Q: What does PBEsol + non-self-consistent spin-orbit coupling on rescaled r2SCAN geometries give for a freestanding (100) thin film (t = 2.37 nm) of Mo (Im-3m) (number of atomic layers N = 15)?
A: The density of states at the Fermi level is 0.655 states/(eV atom).

Q: What does ωB97M-V//PBE0-D3(BJ) give for the gas-phase reaction YCp3 + HF → YCp2F + CpH (remark: not checked against measurements; the reactants first form a complex; the barrier from the reactants' complex may be much higher)?
A: The activation enthalpy at 298 K (one step, from separated reactants) is -26.1 kJ/mol, the Gibbs energy of activation at 298 K and 1 bar (one step, from separated reactants) is 11 kJ/mol, the Gibbs energy of activation at 500 K and 1 bar (one step, from separated reactants) is 38 kJ/mol and the Gibbs energy of activation at 700 K and 1 bar (one step, from separated reactants) is 66 kJ/mol.